DFT results

Q: What does PBEsol give for the (010) surface of Zr2Ti2C3 in C2/m (8.1 Å film)?
A: The density of states within about 0.2 eV of the Fermi level is 0.687 states/eV per atom.

Q: What does PBEsol give for a neutral O vacancy (4-fold site) in Cs2U2O7 in C2/m (33-atom cell, from the pure elements)?
A: The formation energy is 4.22 eV.

Q: What does r2SCAN+SOC give for the (110) surface of RhPt2Zn3 in P4/mmm (10.7 Å film)?
A: The theoretical band gap is 0.00 eV.

Task: estimate the HSE06 result for a thin film exposing the (100) face of PdCu3 (thickness ≈ 7 Å, Li substituted for the outermost Cu).
Answer: density of states within about 0.2 eV of the Fermi level 0.277 states/eV per atom

Task: estimate the r2SCAN result for a neutral antimony-on-indium antisite defect (next to 4 Sb) in In3Al3PSb5 in P3m1 (36-atom supercell).
Answer: mean outward shift of the defect site's first shell of neighbours 0.140 Å and largest shift of a host atom 0.283 Å

Q: What does HSE06 give for the (100) surface of Rh2Pt in I4/mmm (5.4 Å film)?
A: The work function is 4.98 eV.

Task: estimate the r2SCAN result for Y4InS2 in P2_1/m.
Answer: lattice constant a 3.960 Å, lattice constant b 13.53 Å and lattice constant c 6.863 Å

Q: What does LDA give for the (001) surface plane of CaIrIn4 in Pmma (14.9 Å thin film) (remark: doubtful: it includes the strain energy of another functional's geometry)?
A: The surface energy is 1.13 J/m2.

Task: estimate the r2SCAN result for a titanium atom occupying a manganese lattice site in MnFe2Al in Fm-3m (1 in every 8 substituted) (remark: not the ground state; doubtful).
Answer: substitution energy -0.89 eV

Q: What does OFR2 give for RhGa4 in P-42_1c?
A: The density of states within about 0.2 eV of the Fermi level is 0.278 states/eV per atom.

Task: estimate the PBEsol result for a copper atom occupying a zinc lattice site in MgCdZn2S4 in I-42m (1 in every 8 substituted).
Answer: substitution energy 1.84 eV

Task: estimate the BEEF-vdW result for the (110) surface plane of La3Zn2Al in P4/mmm (5.2 Å thin film).
Answer: theoretical band gap 0.00 eV